DFT results

* monoclinic Ba7CrO16Sr8 in C2/m: r2SCAN0 formation energy -2.75 eV/atom
* LiBaYTe3 in Cmcm: r2SCAN+rVV10 formation energy -1.75 eV/atom
* hexagonal CeNi2Zn in P63/mmc: r2SCAN formation energy -0.33 eV/atom
* Ba(SCN)2 in C2/c: HSE06 formation energy -0.50 eV/atom
* TiVI6 in R3: r2SCAN formation energy -0.86 eV/atom
* Li2CdSn in Fm-3m: r2SCAN+rVV10 formation energy -0.33 eV/atom
* rhombohedral sodium hexabromorhenate(IV) in R-3: r2SCAN+rVV10 formation energy -1.04 eV/atom
* trigonal EuSb2Zn2 in P-3m1: r2SCAN+rVV10 formation energy -0.59 eV/atom
* monoclinic CdCu2S2Se2Sn in C2: r2SCAN formation energy -0.49 eV/atom
* BeZnGe2As4 in I-42m: r2SCAN formation energy -0.22 eV/atom
* cubic B6Hf2Ni21 in Fm-3m: r2SCAN formation energy -0.38 eV/atom
* hexagonal CoGa6Ge2 in P-62m: r2SCAN formation energy 0.07 eV/atom
* tetragonal AlGaSb2 in I-42d: r2SCAN+rVV10 formation energy -0.22 eV/atom
* Dy3AsSe2 in Immm: r2SCAN+rVV10 formation energy -2.04 eV/atom
* monoclinic Ba2GeTe4 in P21/m: r2SCAN+rVV10 formation energy -1.24 eV/atom
* trigonal LiZr36 in P-3m1, spin polarization neglected: r2SCAN formation energy 0.08 eV/atom